DFT results

We ran optB88-vdW//r2SCAN+rVV10 on the reaction RuCpEt(CO)2 → Ru(C5H5)(CO)2* + Et* (opening one of the surface's Si-Si bonds; RuCpEt(CO)2 = dicarbonyl(cyclopentadienyl)(ethyl)ruthenium) on Si(100)-(2×1) with two H per dimer, one on each dimer atom (1.18 nm² periodic slab model) (remark: r2SCAN+rVV10 missed its lab check on barriers) and found that its transition-state energy relative to the adsorbed state is 2.08 eV and its apparent activation energy relative to the separated reactants is 1.40 eV.
When the etch step (*O)3SiF + H2O(g) + H2O(g) → (*O)2SiF(OH) + *OH + H2O(g) (H2O breaking the Si-O back bond, with a second H2O as the proton's relay) on OH-terminated amorphous SiO2 (4.1 OH nm⁻²) (Si site, starting coordination 1 F (1.58 Å) + 3 O (1.60, 1.61, 1.63 Å), rupture of the 1.61 Å bond, lateral cell area 1.45 nm²) is calculated with rev-vdW-DF2//r2SCAN+rVV10 (remark: r2SCAN+rVV10 missed its lab check on barriers; a higher saddle may lie on the way; one patch of a glass that a learned potential made; one site of one small amorphous model; other bonds change too; the reference surface relaxed to a lower form; the surface is metastable, as it has a lower form), the ΔE‡ relative to the adsorbed reactants is 0.77 eV, the E_TS (relative to separated reactants) is -0.40 eV and the ΔE‡_rev (adsorbed products → TS) is 1.42 eV.